First-principles data

At the r2SCAN level, ordered CdSe0.25S0.75 in I-42m (temperature: 300, grain: 50) shows a lattice thermal conductivity in its best direction at 300 K by the Boltzmann equation in r2SCAN of 8.66 W/(m K), a mean lattice thermal conductivity with one isotope of each element at 300 K by the Boltzmann equation in r2SCAN of 8.81 W/(m K), a share of the heat-carrying phonons' scattering that is by four-phonon collisions at 300 K by the Boltzmann equation in r2SCAN of 32.3 %, a free path beyond which half of the heat is carried at 300 K by the Boltzmann equation in r2SCAN of 211.1 nm, a lattice thermal conductivity along a at 300 K by the Boltzmann equation in r2SCAN of 8.66 W/(m K) and a lattice thermal conductivity along b at 300 K by the Boltzmann equation in r2SCAN of 8.66 W/(m K).

At the r2SCAN+U level, GeW2O6 in P21/c shows a largest atomic moment of 0.94 μB, a magnetisation of 0.00 T and a lead of parallel spins over the best other order of -7 meV per magnetic atom.

At the r2SCAN+rVV10 level, copper(I) selenide in Pca21 shows a magnetic moment of 0.00 μB per atom.

At the HSE06 level, Ra2ZrO4 in I4/mmm shows a calculated least direct gap of 4.76 eV, a density of 8.14 g/cm³ and an energy above competing phases of -14 meV/atom.

At the HSE06 level, Be2BO2(BO3) in Ima2 shows a calculated least direct gap of 7.45 eV.

According to r2SCAN, ZrTi3N3 in Cm has a formation energy of -1.72 eV per atom.

At the r2SCAN level, the (11-20) face of Ag3Au3In in R3 shows a surface energy of 0.95 J/m².

According to r2SCAN, SrPbHg6Ti8O24 in R3 has a density of 7.42 g/cm³, an energy above competing phases of 65 meV/atom and a cohesive energy of 5.12 eV/atom.

According to DD-RSH-CAM with spin-orbit coupling, Cs2SnTe4 in C2 has a calculated excess of the least direct gap over the band gap by DD-RSH-CAM of 0.17 eV.

According to r2SCAN, IrZnGa2 in P42/mnm has a shear modulus of 70 GPa and a Young's modulus of 177 GPa.

At the r2SCAN+rVV10 level, the (001) face of Te3SeO8 in P-1 shows an ionization energy of 6.37 eV.

At the Meep, on r2SCAN level, Re3H in P-31m shows a wire-grid extinction ratio at 365 nm of 48.1 dB and a wire-grid transmittance at 365 nm of 58 %.

According to r2SCANh, BeThO3 in Pm-3m (remark: without LO-TO splitting) has a highest zone-center phonon of 607 cm⁻¹.

At the r2SCAN+rVV10 level, Sr2SbI in R-3m shows a calculated band gap of 1.39 eV.

According to r2SCAN+rVV10, Cu2ZnGe5P8 in I-4m2 has a shear modulus of 54 GPa and a Young's modulus of 136 GPa.

At the r2SCAN level, Ti3MoC3 in Cmcm shows a formation energy of -0.76 eV per atom.